DFT results

compound & symmetry & system & method & calculated band gap [eV] \\
\hline
MnPdTe2 & P-3m1 & (10-10) surface, 10.7 Å film & PBEsol & 0.00 \\